Calculated properties

tetragonal ordered Hf<sub>0.5</sub>Zr<sub>0.5</sub>PtPd<sub>2</sub> (P4/mmm) by LDA => density of states within about 0.4 eV of the Fermi level 0.468 states/eV per atom
(110)-oriented orthorhombic ordered In<sub>0.5</sub>Ga<sub>0.5</sub>Sb surface (Pmc2<sub>1</sub>), 11.6 Å film by HSE06 => ionization potential 4.87 eV
rhombohedral SrRh<sub>2</sub>Zn intermetallic (R-3m) by HSE06 => density of states within about 0.2 eV of the Fermi level 0.400 states/eV per atom, mean Fermi velocity 4.670 10⁵ m/s
KLi2As (R-3m) by HSE06 => computed widest gap near the Fermi level 1.056 eV, computed gap between filled and empty levels 1.056 eV
orthorhombic rubidium manganese selenide Rb<sub>2</sub>MnSe<sub>2</sub> (Ibam), K at the Rb position, 1 in 12 by PBEsol (remark: not the ground state) => substitution energy 0.02 eV
(101)-oriented tetragonal cadmium selenide CdSe surface (P4<sub>2</sub>/mnm), 11.2 Å film by HSE06 => computed band gap 2.18 eV [experimental value: bulk CdSe (wurtzite, P63mc): band gap = 1.75 eV (298 K)]
Nb2Mo2O11 (R-3m) by rVV10 => mean electron effective mass 0.69 electron masses
(10-11)-oriented hexagonal scandium iron germanide ScFe<sub>6</sub>Ge<sub>6</sub> surface (P6/mmm), 11.3 Å film by PBEsol (remark: not the ground state) => net magnetic moment 0.72 μB per atom
tetragonal CoNi<sub>5</sub> intermetallic (P4/mmm), (101) surface plane, 11.9 Å film by BLYP (remark: doubtful: it includes the strain energy of another functional's geometry) => surface energy 1.54 J/m²
rhombohedral Au<sub>4</sub>AgZn<sub>2</sub>Al intermetallic (R-3m), neutral Zn-on-Ag antisite, 32-atom cell by BEEF-vdW => density of states within about 0.4 eV of the Fermi level 0.263 states/eV per atom
gamma′-Ni<sub>3</sub>Al (Pm-3m), Pb at the Ni position, 1 in 24 by PBEsol => mean distance from the doped site to its 12 nearest neighbours 2.630 Å, change in volume per atom 3.708 %
cubic copper fluoride CuF<sub>3</sub> (Im-3), Pt at the Cu position, 1 in 8 by r²SCAN+D3(BJ) (remark: doubtful) => substitution energy -0.65 eV